Q: What does r²SCAN+rVV10 and r²SCAN give for Ba2Cd2As3 (C2/m)?
A: The ⟨ħω_LO⟩ is 20 meV.